PdAg7 in Fm-3m, (331) surface; r²SCAN; surface energy σ: 1.13 J/m2
Li4TeO5 in P-1; DD-r2SCANH with spin-orbit coupling; calculated Eg: 6.67 eV
CsK2Sc(PO4)2 in P-3m1; HSE06, on the structure from r2SCAN; optical dielectric constant ε∞ calculated with HSE06: 2.74
TeSe3O in P1; r2SCAN+rVV10; lattice contribution to the thermal conductivity at 300 K, maximized over direction (Boltzmann equation, r2SCAN functional): 0.72 W/(m·K)